DFT results

| compound | symmetry | method | result |
|---|---|---|---|
| Cu(OH)F | Pc | r2SCAN+rVV10 | energy above competing phases 16 meV/atom |
| magnesium manganese oxide Mg$_2$MnO$_3$ | #13 | r2SCAN+U | energy above competing phases 15 meV/atom |
| MgNiO(OH)F | #156 | r2SCAN+U | energy above competing phases 30 meV/atom |
| (CNCl)(CCl4) | Cc | r2SCAN+D4 | energy above competing phases 186 meV/atom |
| NaLu5Ti2O12 | P-1 | r2SCANh | energy above competing phases 50 meV/atom |
| Li2CdSiS4 | I-4 | HSEsol | energy above competing phases 10 meV/atom |
| LaRh3Ge2 | P6/mmm | DFT-r2SCAN | energy above competing phases 19 meV/atom |
| KCuO | I4/mmm | DFT-PBE | energy above competing phases -60 meV/atom |
| 2-manganese tetraphosphide | - | r2SCAN+rVV10 | energy above competing phases 9 meV/atom |
| potassium palladium selenide K$_4$PdSe$_5$ | #51 | r2SCAN+rVV10 | energy above competing phases 27 meV/atom |
| vanadium(V) oxide | #9 | DFT-r2SCAN | energy above competing phases -50 meV/atom |
| MnFeCoNi intermetallic | #216 | DFT-r2SCAN | energy above competing phases 60 meV/atom; states at Fermi level 0.55 per eV per atom |
| Li$_{10}$Ge$_5$IrO$_{18}$ | #1 | DFT-r2SCAN | energy above competing phases 40 meV/atom |
| cesium manganese iron sulfide Cs$_3$MnFeS$_4$ | #1 | DFT-PBE | energy above competing phases -14 meV/atom |
| Nb$_2$V$_2$O$_7$F$_5$ | #1 | r2SCAN+rVV10 | energy above competing phases 43 meV/atom |
| Cs4Cu2Cd5Se8 | I222 | r2SCAN+rVV10 | energy above competing phases 30 meV/atom |